At the r2SCAN meta-GGA level, an O atom (bonded to 3 In and 1 Zn; 2.80 Å from the defect) at interstitial H (charge -1; as H on metal; nearest metals In at 1.8 Å, Zn at 2.0 Å, Zn at 2.5 Å, Ga at 3.2 Å and Zn at 3.2 Å) in amorphous InGaZnO4 (cooled at 270 K/ps) (remark: not checked against measurements; a learned potential made the glass; usually not the lowest form at this charge; includes a lasting rearrangement of the glass; without the cell's charged background, about 0.2 eV higher per unit of positive charge; with the core hole its sign may differ) shows an initial-state O 1s core-level binding energy shift relative to the O average in the defect-free film of -0.30 eV and an initial-state chemical shift of the O 1s XPS binding energy from the same atom's defect-free value of -0.02 eV.